a face-centered cubic Rh(111)/monoclinic TiS3(001) junction was studied in r²SCAN+rVV10 (remark: this method failed a lab check: work of separation), where its work per unit area to separate the interface into two free surfaces equals 1.64 J m-2.

a cubic SrTiO3(110)/cubic Si(110) junction, coincidence cell 3 was studied in r²SCAN+rVV10, where its work per unit area to separate the interface into two free surfaces equals 1.71 J m-2, its shortest interatomic distance across the interface equals 1.67 Å and its interface dipole Δ equals -0.734 eV.